Calculations on neutral interstitial magnesium (Mgᵢ) in AuIr₂La₃Mg₃ (P31m, no. 157) (relative to the pure elements, supercell of 27 atoms) with vdW-DF3-opt2 (remark: doubtful: it includes the strain energy of another functional's geometry) yield a formation energy of 3.0 eV.
Calculations on copper replacing germanium (CuGe) (site 2 of 3) in Ge₄La₂Pd₃Zn (C222, no. 21) (1 out of 12) with SOGGA11 yield a density of states within about 0.4 eV of the Fermi level of 0.424 states/eV per atom.